{"compound": "amorphous InGaZnO4 (cooled at 270 K/ps)", "system": "Zn atom (bonded to 3 O; 2.96 Å from the defect) at interstitial H (charge -1; as a hydroxyl; nearest metals Ga at 2.5 Å, In at 2.7 Å, Zn at 3.0 Å, In at 3.4 Å and In at 3.5 Å)", "method": "HSE06 on r2SCAN geometries", "remark": "such values missed their lab check; a learned potential made the glass; it may ionize in a larger cell; metals trap two of the electrons, and in HSE06 such forms are almost never as stable as charge +1", "⁶⁷Zn quadrupole coupling constant (C_Q) [MHz]": 50.2}